DFT-PBE run on tetragonal IrV finished: modulus of rigidity = 125.3 GPa, Young's modulus = 326 GPa
r2SCAN+rVV10 run on NaI·H2O (space group #51) finished: modulus of rigidity = 8 GPa, Young's modulus = 21 GPa
DFT-PBE run on Ga2Yb (space group #194) finished: modulus of rigidity = 44.1 GPa, Young's modulus = 105 GPa
DFT-r2SCAN run on InNi2Ta2 (space group #127) finished: modulus of rigidity = 68 GPa, Young's modulus = 183 GPa
DFT-r2SCAN run on UTeO6 (space group #148) finished: modulus of rigidity = 59 GPa, Young's modulus = 120 GPa
DFT-r2SCAN run on CeRh3 (space group Pm-3m) finished: modulus of rigidity = 76 GPa, Young's modulus = 200 GPa
DFT-r2SCAN run on PbAg3Ca2 (space group #191) finished: modulus of rigidity = 17 GPa, Young's modulus = 46 GPa
DFT-r2SCAN run on ZrP2S6 (space group P42/m) finished: modulus of rigidity = 15 GPa, Young's modulus = 37 GPa
DFT-r2SCAN run on LiZr2Sb3 (space group P-4m2) finished: modulus of rigidity = 39 GPa, Young's modulus = 102 GPa
DFT-r2SCAN run on SnCuLi2 (space group #216) finished: modulus of rigidity = 37 GPa, Young's modulus = 91 GPa
DFT-r2SCAN run on LaPtGe (space group I41md) finished: modulus of rigidity = 33 GPa, Young's modulus = 90 GPa
DFT-r2SCAN run on oP10-chromium tetraboride finished: modulus of rigidity = 281 GPa, Young's modulus = 632 GPa
DFT-r2SCAN run on ZnCuNi3La (space group #187) finished: modulus of rigidity = 55.3 GPa, Young's modulus = 145 GPa
DFT-r2SCAN run on YHg2 (space group I4/mmm) finished: modulus of rigidity = 23 GPa, Young's modulus = 63 GPa
r2SCAN+U run on double perovskite barium nickel tungstate finished: modulus of rigidity = 76.8 GPa, Young's modulus = 196 GPa
DFT-r2SCAN run on HgBaO2 (space group #194) finished: modulus of rigidity = 13 GPa, Young's modulus = 35 GPa